According to r²SCAN, PtCu6Zn (space group P4/mmm) has a plasma energy of 6.16 eV, a root mean square (RMS) electron velocity on the Fermi surface of 7.92 ×10⁵ m/s, a bulk resistivity × electron mean free path of 10.9 ×10⁻¹⁶ Ω m², a smallest principal plasma frequency of 6.03 eV, a largest principal value of ωp of 6.42 eV and a resistivity × MFP along the best axis of 10.2 ×10⁻¹⁶ Ω m².
At the r2SCAN+U level, C-type CrP3O9 shows a modulus of rigidity of 54.9 GPa, a Young's modulus (Y) of 128 GPa, a Poisson's ratio of 0.16, a mass density of 3.09 g/cm3, a bulk modulus of elasticity of 62.2 GPa and an A^U of 0.34.
According to r²SCAN, La3Co4Zn2 (space group C2/m) has an electron occupation of the 5d subshell per lanthanum atom of 2.5, a mean energy of the filled lanthanum 5d states measured from the Fermi level of -2.00 eV, an electron occupation of the 4f subshell per lanthanum atom of 0.2, a mean energy of the filled lanthanum 4f states measured from the Fermi level of -1.49 eV, an electron occupation of the 3d subshell per cobalt atom of 7.8 and a mean energy of the filled cobalt 3d states measured from the Fermi level of -2.17 eV.
According to r²SCAN, Sr5O(AsO4)3 (space group P63/m) has a B0 of 74 GPa.